Computed values

Cu5ScS (space group #123) was studied in SevenNet-l3i5 (machine-learned potential) (remark: without LO-TO splitting), where its highest phonon wavenumber at q = 0 (without LO–TO splitting) equals 270 cm⁻¹.

Within PBEsol, Ag2Ru5 (space group I4/mmm) (remark: without LO-TO splitting) is found to have a highest phonon wavenumber at q = 0 (without LO–TO splitting) of 230 cm⁻¹.

Within HSE06, GaAuLaCa (space group #216) (remark: without LO-TO splitting) is found to have a highest phonon wavenumber at q = 0 (without LO–TO splitting) of 173 cm⁻¹.

Ga3In2P4Sb (space group Imm2) (on the lattice of Ga3In2As4Sb) was studied in PET-MAD-S 1.6 (machine-learned potential) (remark: without LO-TO splitting), where its highest phonon wavenumber at q = 0 (without LO–TO splitting) equals 331 cm⁻¹.

Within PBEsol, In2YCsI4Br2 (space group #1) (+2% [001] uniaxial strain, lateral dimensions fixed) (remark: without LO-TO splitting) is found to have a highest phonon wavenumber at q = 0 (without LO–TO splitting) of 175 cm⁻¹.

SnAlMn (space group #107) was studied in HSE06 (remark: without LO-TO splitting), where its highest phonon wavenumber at q = 0 (without LO–TO splitting) equals 387 cm⁻¹.

GaCuMg4 (space group #97) (biaxial ε∥ = -1.5%, (100) plane) was studied in PBEsol (remark: without LO-TO splitting), where its highest phonon wavenumber at q = 0 (without LO–TO splitting) equals 271 cm⁻¹.

In2GaN3 (space group P-3m1) (-1.5% uniaxial strain along [0001]) was studied in PBEsol (remark: without LO-TO splitting), where its highest phonon wavenumber at q = 0 (without LO–TO splitting) equals 564 cm⁻¹.

Zn5MgS4Se2 (space group #156) was studied in optPBE-vdW (remark: without LO-TO splitting), where its highest phonon wavenumber at q = 0 (without LO–TO splitting) equals 380 cm⁻¹.

Within LDA, In5PAs4 (space group #119) (remark: without LO-TO splitting) is found to have a highest phonon wavenumber at q = 0 (without LO–TO splitting) of 309 cm⁻¹.

AuTa (space group #63) was studied in HSE12s (remark: without LO-TO splitting), where its highest phonon wavenumber at q = 0 (without LO–TO splitting) equals 179 cm⁻¹.

Within rVV10, ZnAsS3 (space group C2/m) (on the lattice of ZnPS3) (remark: without LO-TO splitting) is found to have a highest phonon wavenumber at q = 0 (without LO–TO splitting) of 403 cm⁻¹.